Computed values

Within r2SCAN+rVV10, one He atom in amorphous Si2N2O (at one cell's lowest site, centred 2.75 Å from the nearest atom of the undisturbed glass, closest contact He to O 2.76 Å, at rest) (remark: a learned potential made the glass) is found to have a harmonic vibrational frequency of the guest's highest mode with the glass atoms frozen of 180 cm^-1, a harmonic wavenumber ν̃ of the 2nd highest guest mode in a rigid glass matrix of 160 cm^-1 and a 3rd highest harmonic frequency of the guest (host atoms fixed) of 110 cm^-1.
A nearest-neighbor P$_{Si}$–Ga$_{Si}$ pair in alpha-quartz SiO$_2$ (space group P3$_2$21) (charge -1, spin 1/2, about C1 symmetry, nucleus: P with 4 O at 1.54 to 1.70 Å, part of the defect and with the most spin) was studied in DD-PBE0 on HSE06 geometries (remark: this charge is never the stable one), where its local spin population from Voronoi analysis equals 0.536 electrons.
The reaction O-[C3H9Si]* + Hf(NMe2)4 → O-Hf(NMe2)3* + [C3H9Si]NMe2 (Hf(NMe2)4 = tetrakis(dimethylamido)hafnium) at a full inhibitor layer of chlorotrimethylsilane (bound by SiMe3Cl + H* → SiC3H9* + HCl; 2.5 per nm²), less one molecule per cell, on amorphous HfO$_2$ film surface with an areal OH density of 6.7/nm² (1.19 nm² supercell, gas pressure 10 Pa) was studied in transition-state theory on optB88-vdW//r2SCAN+rVV10 (remark: not checked against measurements; from a constrained structure, not a true saddle; one patch of a glass that a learned potential made; other bonds change too; with estimated vibrations), where its log10 of the net rate per site in s⁻¹ at 150 °C, ignoring competing reactions equals -5.5, its log10 of the net rate per site in s⁻¹ at 250 °C, ignoring competing reactions equals -5.7 and its log10 of the net rate per site in s⁻¹ at 350 °C, ignoring competing reactions equals -6.0.
Within r2SCAN+rVV10, a Ru atom (bonded to 6 C, and to 3 Ru of the surface) of intact adsorbed (2,4-dimethylpentadienyl)(ethylcyclopentadienyl)ruthenium on Ru(0001) (clean surface) (coverage 0.99 × 10¹⁴ cm⁻²) (remark: partly dissociated, with a bond stretched by over 18%) is found to have a shortest Ru–C bond length of 2.14 Å, a longest Ru-C bond distance of 2.28 Å, a shortest bond length Ru-Ru (to the surface) of 2.58 Å, a longest bond length Ru-Ru (to the surface) of 2.78 Å and a height z (z = 0 at the top heavy atom of the adsorbate-free surface) of 2.2 Å.
Within DFT (r2SCAN), an In atom (with a share of the trapped electrons; neighbours O at 2.15, 2.18, 2.31 and 2.35 Å; nearest metal Zn at 2.64 Å; 2.8 Å from the defect) at interstitial H (charge -1; as a hydroxyl; nearest metals Ga at 2.5 Å, In at 2.8 Å, Zn at 3.1 Å, Ga at 3.2 Å and Zn at 5.4 Å) in low-density a-InGaZnO$_4$ model with ρ = 5.24 g·cm⁻³ (remark: such values missed their lab check, which had only other elements; a learned potential made the glass; it may ionize in a larger cell; metals trap two of the electrons, and in HSE06 such forms are almost never as stable as charge +1; includes a lasting rearrangement of the glass) is found to have a nuclear quadrupole interaction constant C_Q(¹¹⁵In) of 278 MHz and a quadrupole asymmetry parameter η of 0.71.
Within PBEsol ΔSCF on r2SCAN+rVV10 geometries, a Cl atom (in Cl3Hf; bonded to Hf; one of 3 alike) of the adsorbed product of the step O-H* + HfCl4 → O-HfCl3* + HCl on Ge(100)(2×1) with 0.5 ML OH and 0.5 ML H paired on each dimer, with OH confined to one side of the row (coverage 0.78 × 10¹⁴ cm⁻²) (remark: not checked against measurements; the product may have lower forms) is found to have a chemical shift ΔE$_b$ of the chlorine 2p3/2 binding energy relative to chlorine bonded to hafnium in HfCl$_4$ vapour of -3.20 eV.
Within optB86b-vdW on r2SCAN geometries, vacancy-mediated Mo self-diffusion in Mo (space group Im$\bar{3}$m) (diffusion of a constituent element) is found to have an activation energy of diffusion with equilibrium vacancies of 4.08 eV.
the reaction Ti(N(CH3)2)4(g) + 2/3 Si3H8(g) → TiSi2(s) + 4 CH3NCH2(g) + 14/3 H2(g) was studied in CCSD(T) with measured sublimation enthalpies and rev-vdW-DF2's formation energy of the solid, where its 298 K reaction enthalpy equals 3.54 eV.
Within HSE06 ΔSCF on r2SCAN geometries, a nearest-neighbor Vac$_{Si}$–Ge$_{Si}$ pair in β-Si$_3$N$_4$ (charge -2, on the N site with 3 Si at 1.73 Å, atom: Ge with 4 N at 1.80 to 1.88 Å, part of the defect) (remark: such values missed their lab check) is found to have a Ge 2p BE shift referenced to the germanium-on-silicon defect with charge 0 of -0.77 eV.
Within LAK on r2SCAN geometries, Si3Ge (P-4m2) with Sb on 2.08% of the Ge sites (2.5×10²⁰ cm⁻³) (ordered alloy, periodic array of neutral dopants, at the undoped r2SCAN lattice, no spin-orbit coupling) (remark: the same calculation in HSE06 missed its lab check; the sampled k-points may miss some valleys) is found to have a Fermi level with the valence band maximum set to zero of 1.121 eV, an electron optical mass of 0.448 m0 and an intraband plasma frequency of 0.879 eV.
Within r2SCAN+rVV10, Rh_6/graphene (not reacted with the substrate) (remark: this method missed its lab check) is found to have an energy of the heaped or upright form less the flat-lying form of -1.68 eV.
The reaction Cu(hfac)2 → Cu(hfac)* + hfac* (Cu(hfac)2 = bis(hexafluoroacetylacetonato)copper) on bare Cu(111) slab (1.48 nm² supercell) was studied in RPBE//r2SCAN+rVV10 (remark: r2SCAN+rVV10 missed its lab check on barriers), where its ΔE$_{TS}$ (vs. separated reactants) equals 1.24 eV and its largest barrier from any local minimum along the path equals 0.10 eV.